DFT results

When Sn impurity in RuAl (Pm$\bar{3}$m) (rich limits from the elemental reference phases or the onset of spontaneous vacancy formation, neglecting secondary compound phases) is calculated with optB86b-vdW on r²SCAN geometries (remark: the same calculation in r2SCAN missed its lab check; may not be converged with the cell's size; this route is in doubt), the equilibrium activation energy Q for diffusion via Ru vacancies in the Ru-rich limit, measured from its lowest-energy site is 5.04 eV and the Q (V_Ru mechanism, equilibrium, Al-rich, from the most stable site) is 2.58 eV.